compound	symmetry	theory	work function [eV]
(110) Y3Cu surface	Pnma	r2SCAN meta-GGA	3.33